DFT results

[DFT-PBEsol] Li3Au3H4F2 [Cm, No. 8]: mean atomic volume = 11.1 Å^3/atom
[DFT-PBEsol] Ca4N2ClI [R-3m, No. 166]: theoretical VBM–CBM gap = 2.13 eV
[OFR2] Ti6ZnSi [P-6m2] (remark: doubtful: it includes the strain energy of another functional's geometry): formation energy per atom = -0.30 eV per atom
[BEEF-vdW] NiAgC4N4 [Cmcm] (remark: doubtful: it relaxed to a cell whose proportions differ from the given one's by over 8%): theoretical VBM–CBM gap = 0.02 eV
[BEEF-vdW] LiVTe2 [P63/mmc, No. 194], (0001) plane strained biaxially by +1%: ΔE vs. the undeformed cell = 1.390 meV atom⁻¹, mean biaxial stress (tension positive) = 1.043 GPa
[DFT-PBEsol] ordered In0.5Ga0.5Se [P-1, No. 2]: bulk modulus = 22 GPa
[DFT-HSE06] Sc6Sn2O [Fm-3m, No. 225] (remark: doubtful: it includes the strain energy of another functional's geometry): formation energy per atom = -1.05 eV per atom
[MACE-MPA-0 (machine-learned potential)] Pt2Cu2AsPS4 [Cm, No. 8], 4 GPa: mean atomic volume = 16.9 Å^3/atom
[DFT-HSE06] CsCl3 [R-3m, No. 166]: bulk modulus = 9 GPa
[DFT (LDA)] CuNiO2 [C2/m, No. 12], (001) plane strained biaxially by -0.5%: magnetic moment per atom = 0.24 μB/atom
[BEEF-vdW] In2AlGaSe4 [I-42m, No. 121]: lowest zone-center optical phonon frequency (negative if imaginary) = -26.93 1/cm
[r2SCAN+D3(BJ)-ATM] CsPdBr3 [C2/m, No. 12], +4.5% (100) biaxial strain, out-of-plane dimension fixed (remark: without LO-TO splitting): top zone-centre optical mode = 255 1/cm
[DFT-PBEsol] GdCuMnGe2 [I-4m2], -1.2% biaxial strain in the (100) plane: lowest zone-center optical phonon frequency (negative if imaginary) = 104.4 1/cm
[DFT-r2SCAN] TiAgAl6 [P4/mmm, No. 123]: theoretical VBM–CBM gap = 0.00 eV
[DFT-PBEsol] NaLaSe2 [R-3m, No. 166] (remark: without LO-TO splitting): top zone-centre optical mode = 178 1/cm
[DFT-r2SCAN] CsPOBrCl3 [P1, No. 1] (remark: doubtful): harmonic average of the effective mass of holes over crystal directions = 6.623 mₑ